Simulation summary

Calculations on randomly placed Cl atoms on Ni sites in NiAl (Pm-3m, No. 221) (24% of Ni sites, equivalent to 11.8 per 100 total lattice sites) with PBEsol (remark: the lattice partly rebuilt itself on relaxing; a cell changed shape, which a film might not allow) yield a shortest Cl–Cl distance of 2.71 Å, a d_min(Cl–Ni) of 2.15 Å, a d_min(Cl–Al) of 2.16 Å, a shortest Ni–Ni distance of 2.33 Å, a d_min(Ni–Al) of 2.23 Å and a shortest Al–Al distance of 2.52 Å.